OsSi (Pm-3m), Ru substituting for Os, 1 in 16 by WC (remark: doubtful: it includes the strain energy of another functional's geometry) -> substitution energy -0.6 eV
Hf1 S4 Ti1 (C2/m), isolated sheet, 1L by PET-MAD-S 1.6+D3(BJ) (machine-learned potential) -> ΔE_f -1.7 eV atom⁻¹
Cs2 I4 Te1 (I4/mmm), Br-for-Te substitution, sublattice concentration 1/4 by r2SCAN+D3(BJ) (remark: doubtful: it includes the strain energy of another functional's geometry) -> substitution energy 1.3 eV
Mn1 O6 Pd2 (P-31m), isolated sheet, 2L by OFR2 -> largest atomic spin magnetic moment 2.727 Bohr magnetons
MgScZn3 (Cmcm) by OFR2 -> density of states N(E) averaged over approximately E_F ± 0.2 eV 0.528 states/eV per atom
Na2 P1 S4 Tl1 (I-42m), (100) surface plane, slab thickness = 7.0 Å by HSE06 hybrid DFT -> calculated E_g 3.3 eV
Ag4Zn (C2/m) by BLYP -> density of states N(E) averaged over approximately E_F ± 0.2 eV 0.271 states/eV per atom
Ag1 Au2 Nb1 (R3m), (11-20) surface plane, slab thickness = 4.4 Å by HSE06 hybrid DFT -> vacuum work function 4.4 eV
Pb4 Se1 Te3 (Pm), neutral Se-on-Te antisite defect (site 2 of 3), 32 atoms per supercell, pure elements as reference by revTPSS (remark: doubtful: it includes the strain energy of another functional's geometry) -> defect formation enthalpy ΔH_f -0.2 eV
Ag1 Br6 Fr2 La1 (Fm-3m), neutral La interstitial, 40 atoms/cell by TASK -> total spin moment m_s of the cell 1 Bohr magnetons, largest atomic spin magnetic moment 0.345 Bohr magnetons
monoclinic Cu2SiS3, In-for-Si substitution, sublattice concentration 1/6 by PET-OMat-S (machine-learned potential) -> substitution energy 0.1 eV
Pb3 S2 Se4 Sn3 (P-3m1), (10-10) surface plane, slab thickness = 7.3 Å by vdW-DF3-opt1 (remark: doubtful: it includes the strain energy of another functional's geometry) -> specific surface energy 0.5 J/m2
Al6 Co3 Pt1 Rh2 (Amm2) by HSE06 hybrid DFT (remark: doubtful) -> net magnetization 0.3 μB/atom
Cr5 Mn1 Rh6 (Cmmm), (010) surface plane, slab thickness = 16.9 Å by r2SCAN meta-GGA (remark: not the ground state; doubtful: it includes the strain energy of another functional's geometry) -> specific surface energy 2.3 J/m2
Al8 As5 Ga2 P4 Sb1 (C2) by HSE06 hybrid DFT -> mean atomic volume 22 Å³/atom
CoPdZrSi2 (F222) by PBEsol+DMFT -> calculated E_g 0.0 eV
Cr1 Ga2 Sb2 (Ibam), (010) surface plane, slab thickness = 5.8 Å by TASK -> density of states N(E) averaged over approximately E_F ± 0.2 eV 0.292 states/eV per atom, largest atomic spin magnetic moment 3.450 Bohr magnetons
Nb1 Pd12 Sc3 (P4/mmm), neutral Pd-on-Sc antisite defect (site 1 of 2), 32 atoms per supercell, pure elements as reference by SOGGA11 (remark: doubtful: it includes the strain energy of another functional's geometry) -> defect formation enthalpy ΔH_f 3.4 eV
Al8 Fe1 Mn7 (Fd-3m), distant dopant pair by GGA-PBEsol -> density of states N(E) averaged over approximately E_F ± 0.4 eV 0.903 states/eV per atom, spin polarisation in the vicinity of the Fermi level -67.14 %, total spin moment m_s of the cell 26.81 Bohr magnetons, largest atomic spin magnetic moment 2.246 Bohr magnetons, E_int of the pair (< 0 for attraction) 0.139 eV
Au1 Ba1 Mg2 Zn1 (I4mm), (100) surface plane, slab thickness = 4.5 Å by HSE06 hybrid DFT -> density of states N(E) averaged over approximately E_F ± 0.2 eV 0.504 states/eV per atom
Ca3AlO (Pm-3m), Ta substituting for Ca, 1 in 24 by HSE06 hybrid DFT (remark: doubtful: it includes the strain energy of another functional's geometry) -> substitution energy 2.3 eV
Ba3Au3Ag2 (P21/m), In substituting for Ag, 1 in 8 by r2SCAN meta-GGA -> substitution energy -0.1 eV
Ca1 Sr4 Te5 (I4/mmm) by DFT-LDA -> directional harmonic mean hole mass ⟨1/m_h*⟩⁻¹ 0.318 m0
B1 Fe1 Ni1 (Pmma), neutral B vacancy (next to 3 Fe and 6 Ni), 36 atoms per supercell, pure elements as reference by r2SCAN meta-GGA -> defect formation enthalpy ΔH_f 1.4 eV